Compound; Space group; Case; Method; Remark; Result
WSiC2; P3m1; (11-20) surface, 4.6 Å film; PET-OMat-S (machine-learned potential); -; surface energy 1.86 J/m2
Nb₃S₄; P6₃/m, hexagonal; neutral native Nb interstitial, 28-atom cell; PBEsol; -; density of states within about 0.4 eV of the Fermi level 0.437 states/eV per atom
In₄GaPAs₄; I-4m2, tetragonal; -; MACE-MPA-0 (machine-learned potential); -; "elastic constant C44 34.38 GPa; Poisson's ratio (Hill average) 0.317; Vickers hardness (empirical estimate) 3.576 GPa; longitudinal speed of sound in a polycrystal 4.154 km/s; transverse speed of sound in a polycrystal 2.151 km/s; elastic Debye temperature 236.4 K"
FeNi₃O₄; Pm-3m, cubic; -; revTPSS; not the ground state; magnetic moment 1.25 μB/atom
Ga₅AsSb₄; Imm2, orthorhombic; -; MACE-MPA-0 (machine-learned potential); -; formation energy -0.18 eV/atom
Ta₆CN₂; P312, trigonal; neutral N monovacancy (site 1 of 2), 27-atom cell; PBE; -; density of states within about 0.4 eV of the Fermi level 0.456 states/eV per atom
Na₆SO₅; P3, trigonal; -; PBEsol0; -; computed band gap 3.65 eV
yttrium scandate; P3m1, trigonal; (11-20) surface plane, 5.3 Å film; PBEsol; -; ionization potential 4.36 eV
GaAlSbP; Cm; -; PBEsol; -; volume 24.3 Å³/atom
Sn₂Se₃S; -; Ga substitutional on Sn (next to 6 Se) in a sheet, 1 in 12; HSE06; -; "computed gap between filled and empty levels 0.162 eV; largest spin moment on one atom 0.062 μB"
WMo₃Se₂Te₆; P3m1, trigonal; neutral antisite Se on the Te sublattice (site 5 of 6), 36-atom cell; r²SCAN+rVV10; -; "mean outward shift of the defect site's first shell of neighbours -0.073 Å; largest shift of a host atom 0.074 Å"
LiBe₂PbGe; P4/nmm, tetragonal; (100) surface plane, 7.9 Å film; PBE; -; work function 3.70 eV